First-principles data

parallel bilayer of InSe in AbbA AbbA stacking, under -1% biaxial strain, stacking listed bottom to top, anions in uppercase by r2SCAN+rVV10 (remark: not checked against measurements) → energy relative to AbbA BccB stacking 81.37 meV per unit cell, interlayer spacing between the facing atomic planes 3.872 Å